DFT results

| Compound | Symmetry | System | Method | Remark | Result |
|---|---|---|---|---|---|
| TiSe₂ | P6₃/mmc, hexagonal | two-dimensional crystal, 2-layer-thick film | LDA+SOC | doubtful | WF 5.94 eV |
| NiPdY₄ | C2/c, monoclinic | - | HSE06 | - | calculated band gap Eg 0.00 eV |
| Hf₃Te₂ | I4/mmm, tetragonal | vanadium-on-Hf substitution (10-fold site), substituted fraction x = 1/15 | rVV10 | - | electronic DOS in a window of about ±0.4 eV centered on the Fermi energy 0.629 states/eV per atom |
| NiBa₂F₆(101̄0) slab | P3̄m1, trigonal | 9.9 Å thick | SOGGA | - | net spin moment 0.22 μB per atom |
| AgRhTi₄(1 1 0) slab | P4/mmm, tetragonal | 6.4 Å thick | HISS | doubtful: it includes the strain energy of another functional's geometry | surface energy σ 2.30 J/m^2 |
| YRu2GeP | I4mm | neutral Ge vacancy, 25-atom cell, from the pure elements | r2SCAN | - | formation energy 3.80 eV |
| Ag₄Y₃Ca | P4/mmm, tetragonal | - | HISS | - | electronic DOS in a window of about ±0.4 eV centered on the Fermi energy 0.583 states/eV per atom |
| RuHfSc₄(1 1 0) slab | P4/mmm, tetragonal | 4.5 Å thick | MS-B86bl | - | electronic DOS in a window of about ±0.2 eV centered on the Fermi energy 1.319 states/eV per atom |
| Al₅PAsSb₃ | R3m, rhombohedral | Si_{Al} defect (next to 3 P and 1 Sb), substituted fraction x = 1/20 | HSE06 | doubtful | net spin magnetization integrated over the cell 0.500 Bohr magnetons; maximum spin magnetic moment on a single atom 0.097 Bohr magnetons |
| GaRbF₃ | P1̄, triclinic | - | LAK | doubtful: it includes the strain energy of another functional's geometry | formation enthalpy -2.90 eV per atom |
| Pt₂PdSb₂ | R3̄m, rhombohedral | Si_{Sb} defect, substituted fraction x = 1/14 | MS1 | - | electronic DOS in a window of about ±0.4 eV centered on the Fermi energy 0.374 states/eV per atom |
| half-Heusler ZnLiAs | - | V_{As}⁰ defect, 48 atoms per supercell | r2SCAN+D4 | doubtful | net spin magnetization integrated over the cell 0.337 Bohr magnetons; maximum spin magnetic moment on a single atom 0.018 Bohr magnetons |
| Ca2FeN2 | C2/m | (001) surface, 5.6 Å film | r2SCAN | not the ground state | calculated band gap Eg 0.36 eV |
| Co₄Zr₃Ge₂Si₂ | Immm, orthorhombic | V_{Si}⁰ defect, 33 atoms per supercell | HISS | - | electronic DOS in a window of about ±0.4 eV centered on the Fermi energy 0.372 states/eV per atom |
| Cd5HgO6 | C2/m | (010) surface, 5.0 Å film | HSE06 | - | WF 4.68 eV |
| PtLaGe₂(0 0 1) slab | Cmcm, orthorhombic | 11.0 Å thick | rev-vdW-DF2 | doubtful: it includes the strain energy of another functional's geometry | surface energy σ 1.10 J/m^2 |
| Rh₃RuLa₂Si₂P₂ | C2, monoclinic | - | PBEsol | - | electronic DOS in a window of about ±0.4 eV centered on the Fermi energy 0.532 states/eV per atom; ΔH_mix relative to LaRu₂SiP (I4mm) and LaRh₂SiP (I4mm) 0.835 meV/atom |
| Cu₂Pd₅Ti | I4/mmm, tetragonal | - | r2SCAN | - | electronic DOS in a window of about ±0.2 eV centered on the Fermi energy 0.304 states/eV per atom |
| Eu₂O₂S(112̄0) slab | P3̄m1, trigonal | 3.8 Å thick | HSE06 | doubtful: it includes the strain energy of another functional's geometry | surface energy σ 1.00 J/m^2 |
| ordered Zr₀.₅Ti₀.₅N | P4mm, tetragonal | C_{N} defect (site 1 of 8), x_C = 12.5% | PBEsol | - | electronic DOS in a window of about ±0.4 eV centered on the Fermi energy 0.391 states/eV per atom |
| α-GaCuO₂ | - | Au_{Ga} defect, x_Au = 7.69% | r2SCAN+D3(BJ)-ATM | - | net spin magnetization integrated over the cell 2 Bohr magnetons; maximum spin magnetic moment on a single atom 0.800 Bohr magnetons |
| InIr₂Mg | Fm3̄m, cubic | - | HISS | - | electronic DOS in a window of about ±0.2 eV centered on the Fermi energy 0.206 states/eV per atom; Fermi velocity averaged over the Fermi surface 12.33 10⁵ m/s |
| SnTi₂O₆(101̄1) slab | P3̄1m, trigonal | 12.4 Å thick | HSE06 | - | calculated band gap Eg 3.97 eV |
| full-Heusler Co₂MnSi | - | Cd_{Mn} defect, x_Cd = 12.5% | PBEsol | - | electronic DOS in a window of about ±0.4 eV centered on the Fermi energy 0.418 states/eV per atom; spin polarization near EF 56.93 %; net spin magnetization integrated over the cell 35 Bohr magnetons; maximum spin magnetic moment on a single atom 2.921 Bohr magnetons |